| formula | space group | system | functional | remark | result |
|---|---|---|---|---|---|
| reaction ScCp2Cl(g) + 4 Al(CH3)3(g) + H2(g) → Al3Sc(s) + AlCl(g) + 2 CpH(g) + 12 CH3(g) | - | - | ωB97M(2) with measured sublimation enthalpies and rev-vdW-DF2's formation energy of the solid | the same calculation in ωB97M-V missed its lab check | reaction enthalpy at 298 K 24.11 eV |
| beta-Si3N4 (0001) with 6.0 OH and 6.0 NH groups per nm² | - | bis(tert-butylimido)bis(dimethylamido)molybdenum adsorbed, 1.50 nm² cell, gas at 10 Pa | transition-state theory on optB88-vdW//r2SCAN+rVV10 | not checked against measurements; the slab has a lower form | log10 of the equilibrium fractional coverage by the intact molecule, ignoring reactions (250 °C) -4.3 |
| an isolated pair of neutral F and Ba atoms | - | lowest electronic state found, relative to the separate atoms | scalar-relativistic MP2 | not checked against measurements | interaction energy (1.1 Å apart) 43.15 eV; interaction energy (1.2 Å apart) 24.80 eV; interaction energy (1.3 Å apart) 13.61 eV; interaction energy (1.4 Å apart) 6.545 eV; interaction energy (1.5 Å apart) 1.927 eV; interaction energy (1.6 Å apart) -1.166 eV |
| amorphous InGaZnO4 with 6.9 OH per nm² | - | reacted GaMe3 (split into C2H6Ga (on O) and CH3 (on Ga)), coverage 0.86 per nm² | r2SCAN on r2SCAN+rVV10 geometries | one small patch, and a learned potential made the glass; the surface is metastable, as it has a lower form; other products may be lower | shift of the vacuum level by the adsorbate (relative to the adsorbate-free surface) 0.12 eV |
| fluorinated wurtzite ZnO(10-10), with 11.9 F per nm² | - | reaction Zn(NH2)* + F* → Zn vacancy + ZnF(NH2)(g) at a top Zn atom (originally bonded to 4 F and 1 O), 1.34 nm² cell | RPBE//r2SCAN+rVV10 | not checked against measurements; the surface is metastable, as it has a lower form | desorption energy of the etch product 1.84 eV |
| gaseous WHF2⁻ | - | triplet, anion of: difluorohydridotungsten | ωB97M-V//ωB97X-D3(BJ) | a ground state's spin is unsure | electronic energy of the quintet relative to the triplet 0.22 eV |
| reaction Ir(cyclo[CCH2CH2CHCHCH2CH2CH])(MeCp)* → Ir(MeCp)* + cyclo[CCH2CH2CHCHCH2CH2CH]* on Ir(111) precovered with 5.0 O per nm² | - | 1.61 nm² cell | RPBE//rev-vdW-DF2 | only an estimate, as no saddle converged | activation barrier from the adsorbed reactant 2.07 eV; reverse activation barrier from the separately adsorbed products 2.87 eV |
| (0001) face of α-quartz (SiO2) carrying 9.7 geminal silanol groups per square nanometre | - | ordered monolayer of the silanetriol C11H26O3Si (O-H* + R-Si(OH)3 → O-Si(OH)2R* + H2O, R = undecyl), 3.25 molecules per nm², 2 per cell | r2SCAN+rVV10 on rev-vdW-DF2 geometries | this kind of calculation missed its lab check; such changes were mostly too negative; the silanes aren't cross-linked; includes a rearrangement of the surface | change in work function on coating (the step in the vacuum level, with no band bending) -0.30 eV |
| alpha-gallium nitride | - | silicon-vacancy pair (SiGa–VGa), charge 0, spin 1, about C1 symmetry, nucleus: N with 3 Ga at 1.91 to 1.93 Å, 3.6 Å from the atom with the most spin | PBEsol on HSE06 geometries | the ground state is unsure | isotropic ¹⁴N hyperfine coupling a 12.2 MHz; axial ¹⁴N hyperfine coupling b (A∥ = a + 2b) 14.9 MHz; quadrupole coupling eQVzz/h of ¹⁴N 2.51 MHz; net spin on the atom (in its Voronoi cell) 0.659 electrons |
| CH3C(C)C(CH)CH2 on Ru(10-15) | - | - | rev-vdW-DF2 | - | net Bader charge on the adsorbate -1.16 e; work function change on adsorption (one adsorbate per 1.35 nm²) -0.39 eV; highest harmonic wavenumber of the adsorbate 3059 cm-1 |
| gaseous ZrI | - | name: zirconium monoiodide | CCSD(T)//ωB97X-D3(BJ) | a ground state's spin is unsure | vertical ionization energy 6.41 eV |
| Si2Cl6 adsorbed on Si(110), with one H on each top Si atom | - | coverage 0.80 per nm², intact | ωB97M-V//r2SCAN+rVV10 | not checked against measurements | adsorption energy (negative if bound) -0.48 eV |
| a-In–Ga–Zn–O with cation ratio In:Ga:Zn = 1:1:2 | - | O atom (bonded to 2 In and 2 Zn; 3.05 Å from the defect) at an O vacancy (charge 0; the missing O was bonded to 1 Ga and 3 Zn; nearest metals Ga at 1.4 Å, Zn at 1.7 Å, Zn at 2.0 Å, Zn at 2.2 Å and In at 2.9 Å) | r2SCAN | such values missed their lab check; a learned potential made the glass | quadrupole coupling C_Q of ¹⁷O 1.93 MHz; field-gradient asymmetry η 0.06 |
| AlN(10-10) with NH2 and H coadsorbed one per site on all first-layer Al and N atoms respectively | - | band of the symmetric N-H stretch of weakly hydrogen-bonded NH2 bonded to Al (6 modes per cell) at the reacting site before the step N-H* + HfCl4 → N-HfCl3* + HCl, 0.9 nm² cell | HSE06-D3(BJ) | - | harmonic wavenumber (intensity-weighted mean) 3491 cm-1 |
| the aqueous oxidation of the Ge-Si bond of Ge(SiH3)F2-SiH3 (a cluster model of SiGe) by H2O2 | - | 3 further explicit waters, etchant at 1 mol/L, multistep oxidation | ωB97M-V/SMD//B3LYP-D4 | this method missed its lab check; a structure keeps a stray imaginary mode | Gibbs energy of the product complex relative to the separated reactants (25 °C) -433.5 kJ/mol |
| Li interstitial impurity inside a free-standing trigonal-prismatic (2H) WSe2 monolayer | - | - | HSE06 | a further charge may be stable | highest stable charge 0.00 e; lowest stable charge -1 e |
| silicon adatom on the niobium/silicon-terminated (11-20) face of C40-type NbSi2 | - | ideal cut, lowest-energy termination | r2SCAN | not checked against measurements; this ideal face wouldn't be stable in equilibrium | Vineyard attempt frequency (across [001]) 160 THz; magnitude of the saddle's imaginary frequency (across [001]) 3.4 THz |
| silicon carbodiimide nitride (Si2CN4) | #41 | aluminum substitutional on silicon (AlSi), with chemical potentials relative to the elements of -3.26 eV for Al and -2.98 eV for Si | r2SCAN with HSE06 band edges | the host itself is unstable; the chemical potentials are unsure; not checked against measurements | formation energy with Fermi level at valence band top (charge -1) 2.81 eV; formation energy with Fermi level in mid gap -0.08 eV |
| interstitial H in non-crystalline In2O3 | - | 180-atom sample no. 1, Fermi level at the conduction band minimum, against ½H2 | HSE06 (relaxed in HSE06) | a learned potential made the glass; not checked against measurements | formation energy at the most stable site (charge +1) -1.53 eV; formation energy at the most stable site (charge -1, counting only the hydride at -1) 1.32 eV |
| monoclinic hafnia | - | aluminum-hydrogen pair (Al_{Hf}–H_{i}), net spin 1 μB at charge -1 and 0 μB at charge -2, in a metastable form at charge -1 | HISS | one charge is never the lowest (negative U); it has rearranged away from the named sites; this method missed its lab check | transition level above valence band (-1/-2) 3.36 eV; transition level below conduction band (-1/-2) 3.22 eV |
| Au on Pt's site beside a vacancy of Se in free-standing monolayer 1T-PtSe2 | - | - | HSE06 | an unsure charge correction; such values missed their lab check | transition level above valence band (+2/+1) -0.50 eV; transition level below conduction band (+2/+1) 2.48 eV; transition level relative to the vacuum level (+2/+1) -6.63 eV |
| hydroxylated (-111) surface of monoclinic ZrO2 with 4.5 bridging OH groups per nm² | - | O atom (bonded to H and C, and to Zr of the surface; donating an H bond to O) of intact adsorbed hexafluoroacetylacetone (enol), coverage 0.75 per nm² | HSE06 ΔSCF on r2SCAN+rVV10 geometries | not checked against measurements; at best metastable, as a reacted form is lower; a bond of the surface opens | core-level O 1s binding-energy shift (relative to O bonded to H and C in gaseous Hhfac) -2.34 eV |
| gas-phase reaction SeMe(NH2) → SeMe + NH2 | - | - | r2SCAN-D4//PBE0-D3(BJ) | not checked against measurements | bond dissociation enthalpy at 298 K 225.6 kJ/mol |
| the second transition state in the aqueous cleavage of the Ge-H bond of Ge(GeH3)(OH)2-H (a cluster model of germanium) by HF | - | 3 further explicit waters, etchant at 1 mol/L, associative path; at this point: Ge-H breaks and H transfer | B3LYP-D4/C-PCM | - | Ge-H distance (bond to the leaving group) 1.815 Å; magnitude of the imaginary frequency 678 cm-1 |
| protonolysis reaction Al(CH3)3(g) + H2O2(g) → Al(CH3)2(OOH)(g) + CH4(g) | - | - | ωB97M-V//ωB97X-D3(BJ) | - | Eckart tunneling factor at the highest transition state (100 °C) 1; Eckart tunneling factor at the highest transition state (200 °C) 1; Eckart tunneling factor at the highest transition state (300 °C) 1; Eckart tunneling factor at the highest transition state (400 °C) 1 |
| ZrO2 (polar orthorhombic, No. 29) doped with La and Nb on 6.25% and 6.25% of the cation sites respectively | - | stress-free, one quasi-random Zr28La2Nb2O64 cell, uniform polarization reversal through the tetragonal structure | LDA | not checked against measurements | energy of the reversed state relative to the start, with the dopants left in place -5.7 meV per formula unit; spontaneous polarization (half the charge switched along c) 54.0 μC/cm² |
| amorphous Al2O3 with 7.2 OH/nm² | - | reaction O-H* + MoO2Cl2 → O-MoO2Cl* + HCl at a full inhibitor layer of 1,2-ethanedithiol (bound by ethanedithiol + OH* → C2H5S2* + H2O; 2.7 per nm²), less one molecule per cell,, 1.11 nm² cell, gas at 10 Pa | transition-state theory on HSE06-D3(BJ)//r2SCAN+rVV10 | not checked against measurements; one patch of a glass that a learned potential made; the slab has a lower form; with estimated vibrations | log10 of the rate constant of the reaction from the adsorbed state in s⁻¹ (400 °C) 4.8 |
| wurtzite GaN with La on 8.33% of the cation sites | - | (0001) film at -3% biaxial strain, one quasi-random Ga44La4N48 cell | LDA | not checked against measurements | static permittivity perpendicular to c (at fixed strain) 10.86; static permittivity along c (at fixed strain) 12.38 |
| elementary step CH3NC* + * → CH2NC* + H* on Mo(111) | - | - | optB88-vdW//rev-vdW-DF2 | the same calculation in rev-vdW-DF2 missed its lab check | activation barrier from the adsorbed reactant 0.78 eV |
| polar orthorhombic (Pca21) Hf0.5Zr0.5O2 with Ce on 12.5% of the cation sites | - | (001) film at 0% biaxial strain, one quasi-random Hf14Zr14Ce4O64 cell, single domain, axis 1 the long one and 3 along the polarization as counted from fluorite | PBEsol | not checked against measurements | piezoelectric constant e33 -1.51 C/m²; piezoelectric constant e31 -1.33 C/m²; piezoelectric constant e32 -1.44 C/m²; piezoelectric constant e15 -0.15 C/m²; piezoelectric constant e24 0.72 C/m² |
| exchange reaction SiF4(g) + AlH(CH3)2(g) → SiHF3(g) + Al(CH3)2F(g) | - | - | ωB97X-D3(BJ) | - | Si-F distance (reacting bond in the first reactant) 1.57 Å; Si-F Mayer bond order (reacting bond in the first reactant) 1.20; Hirshfeld charge on the Si in the first reactant 0.69 e; Al-H distance (reacting bond in the second reactant) 1.59 Å; Al-H Mayer bond order (reacting bond in the second reactant) 0.94; Hirshfeld charge on the Al in the second reactant 0.55 e |
| the reaction BC* → B* + C* on Si-terminated IrSi(011) (axes b < a < c) | - | - | harmonic transition-state theory on optB88-vdW//rev-vdW-DF2 | the same calculation in rev-vdW-DF2 missed its lab check on barriers; the surface itself rearranges | log10 of the forward rate constant in s⁻¹ (200 °C) -5.4; log10 of the forward rate constant in s⁻¹ (300 °C) -2.2; log10 of the forward rate constant in s⁻¹ (400 °C) 0.1 |